First-principles data

According to transition-state theory on r2SCAN+rVV10, (ethylcyclopentadienyl)(pyrrolyl)ruthenium adsorbed on a full inhibitor layer of acetic acid (bound by AcOH + OH* → C2H3O2* + H2O; 3.4 per nm²), less one molecule per cell, on a-SiO2 with an OH site density of 4.1 sites/nm² (1.45 nm² cell) (remark: not checked against measurements; one patch of a glass that a learned potential made; the slab has a lower form; with estimated vibrations) has an Arrhenius E_a for molecular desorption at 250 °C of 0.90 eV, a log₁₀ of the Arrhenius prefactor for desorption of the intact molecule, in s⁻¹, at 250 °C of 18.0, a common logarithm of k_des in s⁻¹ for the molecularly adsorbed species leaving intact at 150 °C of 7.2, a common logarithm of k_des in s⁻¹ for the molecularly adsorbed species leaving intact at 250 °C of 9.3 and a common logarithm of k_des in s⁻¹ for the molecularly adsorbed species leaving intact at 350 °C of 10.6.
At the transition-state theory on HSE06-D3(BJ)//r2SCAN+rVV10 level, (cyclopentadienyl)trimethoxohafnium adsorbed on a full inhibitor layer of acetic acid (bound by AcOH + NH2* → C2H3O2* + NH3; 4.3 per nm²), less one molecule per cell, on amorphous Si3N4 film surface with NH2 and NH site densities of 4.3 and 4.3 nm⁻², respectively (1.16 nm² cell) (remark: not checked against measurements; one patch of a glass that a learned potential made; the slab has a lower form; with estimated vibrations) shows an Arrhenius E_a for molecular desorption at 250 °C of 0.90 eV, a common logarithm of k_des in s⁻¹ for the molecularly adsorbed species leaving intact at 150 °C of 7.6, a common logarithm of k_des in s⁻¹ for the molecularly adsorbed species leaving intact at 250 °C of 9.7 and a common logarithm of k_des in s⁻¹ for the molecularly adsorbed species leaving intact at 350 °C of 11.1.